[HSE06 hybrid DFT] anti-NiAs-type niobium(III) nitride, uniaxially strained by +3% along [11-20]: near-Fermi-level density of states (DOS, window half-width ≈ 0.2 eV) = 0.140 states/eV per atom
[GGA-PBEsol] monoclinic ferric niobate [P2/c, #13], +2% biaxial (001) strain at constant perpendicular cell length: calculated E_gap = 0.31 eV; vs experiment: unstrained FeNbO4 (monoclinic, P2/c): optical gap 2.04 eV (powder, diffuse reflectance)
[DFT-LDA] CoFCl [P21/m], spins up-down-up-down: maximum atom-resolved spin moment = 2.161 μB, energy relative to the state initialized with parallel spins = 287.1 meV per Co atom
[PET-OMat-S (machine-learned potential)] YCr3Ni2 [P6/mmm, #191]: Voigt–Reuss–Hill shear modulus = 49.89 GPa, E_VRH = 128.9 GPa, C11 = 144.4 GPa, C12 = 74.07 GPa, C13 = 69.80 GPa, C33 = 228.7 GPa
[r2SCAN+D3(BJ)] C7H7ClN2O [P-1, #2]: Voigt–Reuss–Hill shear modulus = 5.52 GPa, E_VRH = 14.74 GPa, ν (Hill average) = 0.335
[PET-OMat-S (machine-learned potential)] BaAgCu2 [R-3m, #166] (remark: without LO-TO splitting): highest-frequency Γ mode without LO–TO splitting = 179 cm^-1
[r2SCAN+rVV10] HfNbSe2Te2 [C2/m, #12], under biaxial strain of -0.5% in the (100) plane: largest Nb–ligand distance in the first coordination shell = 2.806 Å, strain perpendicular to the (100) plane = 0.317 %
[PBEsol+DMFT] Hf2Mn3Fe [R-3m, #166], under biaxial strain of +0.75% in the (10-10) plane: maximum PM-phase persistent d-shell moment = 0.846 μB, largest equal-time local magnetic moment of any d shell = 2.194 μB, quasiparticle mass renormalisation = 1.862
[rVV10] C6H6Se4 [P2_1, #4] (remark: doubtful): hole conductivity effective mass (directional harmonic mean) = 1.584 m_0
[AM05] Ba2CoCuN2 [Pmmm, #47]: magnetic moment per atom = 0.00 μB per atom
[GGA-PBEsol] Sc3Cu4 [I4/mmm], -1.6% biaxial strain in the (001) plane: calculated E_gap = 0.00 eV
[GGA-PBEsol] C15 UIr2: ΔHf = -0.49 eV atom⁻¹
[r2SCAN meta-GGA] PbCdSnSe3 [P3m1, #156]: crystallographic density Dx = 7.044 g/cm^3, avg. NN distance rNN = 2.948 Å, lattice parameter a = 4.224 Å, lattice constant c = 10.30 Å, mean bond length between the Se site and its 6 nearest neighbours = 2.985 Å
[HSE06 hybrid DFT] Nb3VCo2Si4 [C2, #5]: near-Fermi-level density of states (DOS, window half-width ≈ 0.2 eV) = 0.438 states/eV per atom
[GGA-PBEsol] IrAg6 [I4/mmm, #139]: ΔHf = 0.17 eV atom⁻¹
[r2SCAN meta-GGA] Co7Ni [I4/mmm]: crystallographic density Dx = 8.954 g/cm^3, avg. NN distance rNN = 2.409 Å, lattice parameter a = 3.970 Å, lattice constant c = 11.09 Å, mean bond length between the Ni site and its 14 nearest neighbours = 2.585 Å
[GGA-PBEsol] Sc3InGa2Al4As10 [C2, #5]: atomic volume = 24.8 Å³/atom
[DFT-LDA] NbSe2 (niobium(IV) selenide) [Fmm2, #42]: near-Fermi-level density of states (DOS, window half-width ≈ 0.2 eV) = 0.916 states/eV per atom, average Fermi velocity = 2.516 10⁵ m/s
[HSE06 hybrid DFT] KIrTe2 [P-3m1, #164]: C33 = 62.89 GPa, C44 = 23.18 GPa, ν (Hill average) = 0.252, vL (polycrystal) = 3.563 km/s, transverse elastic wave velocity in the polycrystal = 2.050 km/s, Debye temperature derived from elastic moduli = 223.0 K
[r2SCAN meta-GGA] SrMg4Ag5 [P4/mmm, #123]: incompressibility = 57 GPa
[PET-OMAD-S+D3(BJ) (machine-learned potential)] BiPTe3 [R3m, #160]: atomic volume = 26.8 Å³/atom
[GGA-PBEsol] Ni2ZnSn4 [R-3m, #166]: near-Fermi-level density of states (DOS, window half-width ≈ 0.2 eV) = 0.383 states/eV per atom
[MS0] Hf4CrCN4 [I4mm] (remark: doubtful: it includes the strain energy of another functional's geometry): ΔHf = -1.41 eV atom⁻¹
[GGA-PBEsol] Co5Al [P-62m], -2% biaxial strain in the (0001) plane: near-Fermi-level density of states (DOS, window half-width ≈ 0.2 eV) = 1.310 states/eV per atom, electron spin polarization in an energy window around EF = -64.41 %, maximum atom-resolved spin moment = 1.344 μB, magnetocrystalline anisotropy energy (MAE, easy axis positive) = -0.031 meV atom⁻¹, volumetric magnetocrystalline anisotropy Kmc (positive for easy axis, negative for easy plane) = -0.470 MJ/m³, M_orb for the most magnetic atomic species = 0.060 μB
[GGA-PBEsol] Ge3SiC2 [Cm], at 7.5 GPa: atomic volume = 13.9 Å³/atom
[r2SCAN meta-GGA] RbK2P [Pm-3m, #221]: atomic volume = 40.7 Å³/atom
[r2SCAN meta-GGA] MnCr2SnSe6 [R3, #146]: atomic volume = 22.1 Å³/atom
[GFN1-xTB (tight binding)] CSi4 [Imm2, #44], under biaxial strain of +3% in the (001) plane (remark: doubtful: the k-mesh, or the interpolation on it, may be too coarse): near-Fermi-level density of states (DOS, window half-width ≈ 0.2 eV) = 0.042 states/eV per atom
[SCAN] W2Pt2S3Se5 [Pm]: near-Fermi-level density of states (DOS, window half-width ≈ 0.4 eV) = 0.193 states/eV per atom
[DFT-LDA] BaPtO3 (barium platinate) [Cmcm, #63], keeping the SrPtO3 lattice: calculated Eg (direct) = 0.633 eV
[PET-MAD-S 1.6 (machine-learned potential)] Nb6Cr2Sn [Imm2, #44], under biaxial strain of -1.5% in the (001) plane: strain energy Es = 4.920 meV atom⁻¹, average in-plane normal stress (+ tensile, − compressive) = -3.213 GPa
[TPSS] BaNiCl6 [R-3m, #166]: calculated E_gap = 0.15 eV